| formula | symmetry | case | method | remark | activation energy of diffusion at a fixed vacancy concentration [eV] |
|---|---|---|---|---|---|
| MoP | P-6m2 | Rh migration by the vacancy mechanism, on P's site, paired with a vacancy of P | PBEsol on r²SCAN geometries | the same calculation in r2SCAN missed its lab check; an upper bound | 1.54 |
| AlSc | Pm-3m, #221 | vacancy-mediated migration of beryllium, on Al's site, paired with a vacancy of Al | PBEsol on r²SCAN geometries | the same calculation in r2SCAN missed its lab check; the whole cell distorts, so it may depend on the cell's size; an upper bound | 2.65 |